At the optB88-vdW//rev-vdW-DF2 level, *BHF → *BH + *F over Mo(321) (remark: the same calculation in rev-vdW-DF2 missed its lab check) shows an activation barrier from the adsorbed reactant of 0.32 eV.